Simulation summary

Calculations on hexagonal Ge1 Hf1 In2 Te6 (space group P-62m) with r2SCAN+rVV10 yield a magnetic moment of 0.00 μB/atom.